First-principles data

| compound | symmetry | theory | result |
|---|---|---|---|
| ZrPtAl | P6̄2m | r2SCAN+rVV10 | computed band gap 0.0 eV |
| BaMg₂Au₃ | Cmcm | r²SCAN | net spin moment 0.0 μB/atom |
| NiSiO3 | R-3 | r2SCAN+U+rVV10 | V/N 9 Å³ per atom |
| aluminium arsenite (AlAsO₃) | R3̄ | derived from HSE06, and from the study of doping limits (r2SCAN+rVV10, against HSE06's band edges) | separation of the n-type and p-type Fermi-level pinning energies 3.16 eV |